Task: estimate the HSE result for a tantalum atom occupying a hafnium lattice site (Ta(Hf)) in HZO (Pc) (polar orthorhombic phase, Hf and Zr in alternate (001) planes, charge 0, spin 1/2, about C1 symmetry, nucleus: O with 1 Ta at 2.09 Å, 2 Zr at 2.14 to 2.25 Å and 1 Hf at 2.28 Å, 2.09 Å from the atom with the most spin).
Answer: principal ¹⁷O hyperfine value (smallest in size) -2.54 MHz, principal ¹⁷O hyperfine value (middle in size) 4.14 MHz, principal ¹⁷O hyperfine value (largest in size) 5.86 MHz and core-polarization part of the isotropic ¹⁷O hyperfine coupling 0.16 MHz

Q: What does LC-ωPBE-D3(BJ)/SMD//B3LYP-D4 give for hydrolytic cleavage of the silicon–oxygen bond of the SiO₂ model compound SiF₃-OSiF₃ facilitated by aqueous H₃PO₄ (associative pathway, 3 additional explicit waters, etchant concentration 1 mol/L) (remark: this method missed its lab check; the change with temperature is unreliable)?
A: The log10 of the Eyring rate per bond in s⁻¹ (80 °C, 1 mol/L of etchant) is 6.2 and the log10 of the Eyring rate per bond in s⁻¹ (160 °C, 1 mol/L of etchant) is 5.6.

Q: What does LAK on r2SCAN geometries give for a Zn atom (neighbours O at 2.07, 2.08, 2.08 and 2.20 Å; H at 1.83 Å; nearest metal Zn at 3.10 Å; 1.72 Å from the defect) at an O vacancy holding one H (charge 0; as H on metal; the missing O was bonded to 2 Ga and 1 Zn; nearest metals Zn at 1.7 Å, Ga at 2.1 Å, Ga at 2.5 Å, Ga at 3.0 Å and Ga at 3.2 Å) in amorphous gallium zinc oxide with an atomic Ga:Zn ratio of 2:1 (remark: a learned potential made the glass; it may ionize in a larger cell; this form is never the stable one in HSE06)?
A: The net s spin on the atom (in its PAW sphere) is 0.021 electrons, the net p spin on the atom (in its PAW sphere) is 0.012 electrons and the net d spin on the atom (in its PAW sphere) is 0.004 electrons.

Q: What does transition-state theory on HSE06-D3(BJ)//r2SCAN+rVV10 with a ωB97M-V cluster correction give for the etch step (*O)3SiF + COF2(g) → (*O)2SiF2 + *OCOF (COF2 breaking the Si-O back bond) on a-SiO₂ (4.1 F/nm²) (reacting Si: initial d(Si-F) = 1.56 Å, d(Si-O) = 1.61, 1.62, 1.64 Å, 1.64 Å bond broken, 1.45 nm² supercell) (remark: r2SCAN+rVV10 missed its lab check on barriers; one patch of a glass that a learned potential made; one site of one small amorphous model; the surface is metastable, as it has a lower form)?
A: The log10 of the rate of crossing the barrier in s⁻¹ (from the gas at 1 Torr, per free site, 25 °C) is -27.4, the log10 of the rate of crossing the barrier in s⁻¹ (from the gas at 1 Torr, per free site, 250 °C) is -15.4, the log10 of the rate of crossing the barrier in s⁻¹ (from the gas at 1 Torr, per free site, 600 °C) is -8.8, the log10 of the rate constant of crossing the barrier in s⁻¹ (from the adsorbed state, 25 °C) is -21.0, the log10 of the rate constant of crossing the barrier in s⁻¹ (from the adsorbed state, 250 °C) is -7.1 and the log10 of the rate constant of crossing the barrier in s⁻¹ (from the adsorbed state, 600 °C) is 0.3.

Q: What does RPBE on r2SCAN geometries give for Ag migration by the vacancy mechanism in MoC (P-6m2) (on C's site, paired with a vacancy of C) (remark: not checked against measurements; the host rearranges differently round the pair and the lone vacancy)?
A: The solute-vacancy binding energy (positive if they attract) is 0.68 eV.

Task: estimate the TASK result for V_O near the interface of orthorhombic Hf₀.₅Zr₀.₅O₂ with its (100) face on amorphous Al₂O₃ (0.1 Å from interface 2 in a-Al₂O₃, coordinated by 2 Al, 1 Hf and 1 Zr) (remark: one site in one model; a metastable level in HSE06; the same calculation in HSE06 missed its lab check).
Answer: transition level above valence band of orthorhombic Hf0.5Zr0.5O2 (+1/0) 3.90 eV

Q: What does DLPNO-CCSD(T)/CBS//B3LYP-D4 plus ωB97M-V/SMD solvation give for OH⁻ attack on a Si(OH)F₂-OSiH₃ cluster representing SiO₂ with Si–O bond rupture in aqueous medium (associative pathway, 2 additional explicit waters, etchant concentration 1 mol/L) (remark: this method missed its lab check)?
A: The Gibbs energy barrier at 25 °C (largest rise from the reactants or any minimum reached first) is 59.0 kJ/mol and the log10 of the Eyring rate per bond in s⁻¹ (25 °C, 1 mol/L of etchant) is 2.5.

Q: What does r2SCAN ΔSCF on r2SCAN+rVV10 geometries give for a C atom (in C4H13HfN2O; bonded to 3 H and N; one of 4 alike) of the adsorbed product of the step O-Hf(NMe2)3* + H2O → O-Hf(NMe2)2(OH)* + HNMe2 (earlier: Hf(NMe2)4 binds at O-H and loses NMe2 as HNMe2) on HfO₂(1̄11) (monoclinic, hydroxylated, 2.3 terminal OH nm⁻² + 2.3 bridging OH nm⁻²) (adsorbed at a surface density of 0.76 × 10¹⁴ per cm²) (remark: not checked against measurements; the product may have lower forms)?
A: The core-level C 1s binding-energy shift (relative to C bonded to 3 H and N in gaseous Hf(NMe2)4, a mean over 8 such atoms) is -0.63 eV, the initial-state part of the C 1s shift (relative to C bonded to 3 H and N in gaseous Hf(NMe2)4, a mean over 8 such atoms) is 0.59 eV and the final-state (screening) part of the C 1s shift (relative to C bonded to 3 H and N in gaseous Hf(NMe2)4, a mean over 8 such atoms) is -1.22 eV.

Task: estimate the ωB97M-V//ωB97X-D3(BJ) result for the gas-phase dissociation NbF5(NHMe2)⁻ → NbF5⁻ + HNMe2 (remark: not checked against measurements).
Answer: dissociation energy at 0 K 0.88 eV

Task: estimate the r²SCAN result for In-for-W substitution in amorphous Ni₅₅W₄₅ (site average) (remark: a learned potential made the glass).
Answer: Bader charge of In 0.25 e, Bader volume of In 15.7 Å³, magnetic moment of In 0 μB and distance from In to its nearest atom 2.55 Å

Q: What does r²SCAN give for an O atom (bonded to 1 In, 1 Ga and 1 Zn at 1.86 to 2.20 Å) in amorphous In-Ga-Zn oxide (In:Ga:Zn = 1:4:1) (defect-free, quenched sample 3) (remark: such values missed their lab check; a learned potential made the glass; the sign means little, as η is near 1)?
A: The quadrupole coupling C_Q of ¹⁷O is 5.06 MHz and the field-gradient asymmetry η is 0.96.

Q: What does HSE06 on r2SCAN+rVV10 geometries give for polar orthorhombic (Pca21) Hf₀.₂₅Zr₀.₇₅O₂ with Ga on 12.5% of the cation sites and compensating vacancies on 3.12% of the O sites (zero stress, single Zr₂₁Hf₇Ga₄O₆₂ SQS, homogeneous polarization switching via the tetragonal phase) (remark: not checked against measurements; the polar phase is strongly distorted; the reversed state isn't stable)?
A: The barrier to reach the tetragonal phase is 8.0 meV per formula unit.

Q: What does optB88-vdW//rev-vdW-DF2 give for the dissociation of adsorbed RhO(CH₂CHCH₂) into adsorbed Rh(CH₂CHCH₂) and O on Rh(100) (remark: this method puts whole depositions too far uphill)?
A: The reaction energy (each species adsorbed separately) is -0.08 eV.

Task: estimate the HISS result for a tellurium–germanium defect pair (Te(Si)–Ge(Si)) in silicon (net magnetization 0 μB (q = +2), 1 μB (q = +1)) (remark: such values missed their lab check).
Answer: vertical emission energy if radiative (electron capture at charge +2) 0.36 eV, vertical photoionization energy (electron release from charge +1) 0.42 eV, vertical emission energy if radiative (hole capture at charge +1) 1.00 eV and vertical photoionization energy (hole release from charge +2) 1.06 eV

Q: What does HSE give for a Si dangling bond (backed by two O and one Si) with Al in place of the Si near the interface of SiO2 on Si0.75Ge0.25(110) strained to Si (1.4 Å into the amorphous SiO2 from interface 1) (remark: one site in one model; a hybrid's energy for a metal is a doubtful reference; not checked against measurements)?
A: The passivation reaction energy (negative if exothermic) exchanging atoms with fcc Al and Si (Fermi level at mid-gap of Si0.75Ge0.25) is -1.51 eV.

Task: estimate the PBEsol ΔSCF on r2SCAN+rVV10 geometries result for a surface N atom (bonded to 2 H, and to W of the adsorbate; 2.7 Å above the adsorbate-free surface's top heavy atom) beside reacted WF6 (split into F5H2NW (with NH2 from the slab, on N) and F (on Al)) on (101̄0)-oriented AlN whose outermost Al atoms each carry one NH₂ and whose outermost N atoms each carry one H (adsorbed at a surface density of 1.08 × 10¹⁴ per cm²) (remark: its lab check passed, but had no case like this; other products may be lower; less sure, as electrons probably drifted into a level that the hole pulls down).
Answer: core-level N 1s binding energy (from the vacuum level of the adsorbate-free surface, calibrated to one measured line) 402.85 eV and core-level N 1s binding-energy shift (relative to the substrate's own line) 1.91 eV

Q: What does PBEsol ΔSCF on r2SCAN geometries give for an N atom (bonded to 6 Ti at 2.08 to 2.11 Å; 3.0 Å from the defect's centre; 2.1 Å into the electrode from the electrode's other outer plane) at O on N's site (4.2 Å into the electrode from the electrode's outer plane) in a stack of non-crystalline HfO₂ confined between the (001) faces of two TiN electrodes (remark: atoms' shifts narrowly missed their lab check; one small model of the interface; the stack has a lower, rebuilt form)?
A: The core-level N 1s binding-energy shift (relative to the same atom without the defect) is 0.07 eV, the initial-state part of the N 1s shift (relative to the same atom without the defect) is 0.06 eV and the final-state (screening) part of the N 1s shift (relative to the same atom without the defect) is 0.01 eV.

Task: estimate the rev-vdW-DF2 result for SiH₃CH₃ adsorbed on Si-terminated IrSi(011) (axes b < a < c) precovered with 7.6 Si per nm² (slab area 1.57 × 10⁻¹⁴ cm² per cell) (remark: this method missed its lab check on clean surfaces).
Answer: adsorption energy (negative if bound) -0.39 eV

Q: What does r2SCAN+rVV10 give for Janus monolayer SiGeS₂ of SnS type with Si–S in the top sublayer and Ge–S in the bottom sublayer (fixed-lattice uniform reversal) (remark: not checked against measurements; the gap closes away from the polar form, so it's sensitive to the k-mesh)?
A: The switching barrier is 914.32 meV per 4-atom cell.

Q: What does optB88-vdW on rev-vdW-DF2 geometries give for an ordered monolayer of the carboxylic acid C13H10O2 (R-COOH → RCOO* + ½ H2, R = biphenyl-4-yl) on clean Ni(111) (1-molecule cell, 3.21 molecules/nm²) (remark: not checked against measurements; noisy by about 0.05 eV)?
A: The work function of the uncoated surface is 5.39 eV.

Task: estimate the PBEsol on HSE06 geometries result for a vacancy–titanium defect pair (V(O)–Ti(Hf)) in zircon-type hafnium orthosilicate (charge -1, spin 1/2, about Cs symmetry, nucleus: Ti with 7 O at 2.11 to 2.27 Å, part of the defect and with the most spin) (remark: not checked against measurements).
Answer: quadrupole coupling eQVzz/h of ⁴⁷Ti 54.4 MHz

Q: What does DFT-LDA give for polar orthorhombic (Pca21) HfO2 with Al on 6.25% of the cation sites and Nb on 6.25% of the cation sites (clamped to the polar phase's (001) plane at -2% biaxial strain, in its own lowest orientation, one quasi-random Hf28Al2Nb2O64 cell) (remark: not checked against measurements)?
A: The energy relative to the polar Pca21 film is -17.3 meV per formula unit.

Q: What does r2SCAN+rVV10 give for the reaction H2S(g) → S(surface) + H2(g) on S-covered Ru(101̄0) at a coverage of 1.1 S atoms/nm², starting from the clean surface (periodic surface cell, 0.92 nm² in area) (remark: this method missed its lab check; r2SCAN+rVV10's magnetism here may be an artefact)?
A: The mean reaction energy (from zero up to this coverage) is -2.95 eV.

Q: What does rev-vdW-DF2 on r2SCAN+rVV10 geometries give for one H2 molecule on free-standing graphene with a trivacancy (remark: r2SCAN+rVV10 missed its lab check on the few such cases measured; the molecule can also react with the sheet)?
A: The adsorption energy (in its physisorption well, negative if bound) is -0.057 eV.

Task: estimate the BEEF-vdW on rev-vdW-DF2 geometries result for an ordered monolayer of the phosphonic acid C12H11O3P (R-PO(OH)2 → RPO3H* + ½ H2, R = biphenyl-4-yl) on clean Au(111) (2-molecule cell, 4.58 molecules/nm²) (remark: this kind of calculation missed its lab check; such changes were mostly too negative; without the herringbone reconstruction).
Answer: change in work function on coating -1.19 eV

Q: What does r2SCAN ΔSCF on r2SCAN+rVV10 geometries give for an N atom (in C2H8NSi; bonded to 2 C and Si, and to Si of the surface) of reacted SiH3(NMe2) (split into C2H8NSi (on N and Si) and H (on Si)) on clean (0001) surface of β-Si₃N₄ (adsorbed at a surface density of 0.67 × 10¹⁴ per cm²) (remark: not checked against measurements; the surface is metastable, as it has a lower form; other products may be lower)?
A: The core-level N 1s binding-energy shift (relative to N bonded to 2 C and Si in gaseous SiH3(NMe2)) is 1.87 eV, the initial-state part of the N 1s shift (relative to N bonded to 2 C and Si in gaseous SiH3(NMe2)) is 3.45 eV and the final-state (screening) part of the N 1s shift (relative to N bonded to 2 C and Si in gaseous SiH3(NMe2)) is -1.58 eV.

Q: What does r2SCAN + transition-state theory give for (N₂)_i in a-InZnO (In:Zn = 1:3) (mean of void-adjacent sites) (remark: a learned potential made the glass; not checked against measurements; a lower hop is often missed; one hop doesn't show how mobile it is)?
A: The log10 of the lowest-barrier hop's rate per second (charge 0, N2 moves to another place, at 100 °C) is -6.2, the log10 of the lowest-barrier hop's rate per second (charge 0, N2 moves to another place, at 250 °C) is -0.7 and the log10 of the lowest-barrier hop's rate per second (charge 0, N2 moves to another place, at 400 °C) is 2.4.

Q: What does r2SCAN+rVV10 give for Sc/V co-substituted Pca2₁ HfO₂ (Sc on 6.25% of cation sites, V on 6.25% of cation sites) (zero stress, single Hf₂₈Sc₂V₂O₆₄ SQS, homogeneous polarization switching via Pbcm, O ions crossing the cation planes)?
A: The mean travel of the anions relative to the cations is 0.777 Å and the effective charge of an anion over its travel is -2.07 e.

Task: estimate the HSE result for N on O's site next to a vacancy of O in ZrSiO4 (I41/amd) (charge 0, spin 1/2, about Cs symmetry, nucleus: O with 1 Si at 1.63 Å and 2 Zr at 2.16 to 2.24 Å, 3.54 Å from the atom with the most spin, mean of 2 alike) (remark: this charge is never the stable one).
Answer: isotropic ¹⁷O hyperfine coupling a -5.81 MHz, axial ¹⁷O hyperfine coupling b (A∥ = a + 2b) -2.47 MHz, quadrupole coupling eQVzz/h of ¹⁷O -2.54 MHz, field-gradient asymmetry η 0.77, net spin on the atom (in its Voronoi cell) 0.029 electrons and net s spin on the atom (in its PAW sphere) 0.001 electrons

Task: estimate the r2SCAN+rVV10 result for an N atom (bonded to 2 C and Zr; one of 2 alike) of intact adsorbed Zr(NMe2)4 on hydroxylated monoclinic ZrO₂(1̄11) surface (4.5 bridging OH/nm²) (adsorbed at a surface density of 0.75 × 10¹⁴ per cm²) (remark: a bond of the surface opens).
Answer: shortest bond length N-C 1.44 Å, longest bond length N-C 1.45 Å, bond length N-Zr 2.07 Å and height above the adsorbate-free surface's top heavy atom 3.4 Å

Q: What does rev-vdW-DF2 give for CF₃C(O)CO on Ir(100) (remark: this method missed its lab check)?
A: The formation energy (against H2O(g), CH4(g), HF(g) and H2(g)) is 5.23 eV.

Task: estimate the optB86b-vdW on r2SCAN geometries result for Na migration by the interstitial mechanism in Ta2N (P-31m) (remark: not checked against measurements).
Answer: migration barrier (within the (001) plane) 0.73 eV, migration barrier (in all three dimensions) 1.31 eV and solution energy at the highest saddle (against bulk Na) 9.17 eV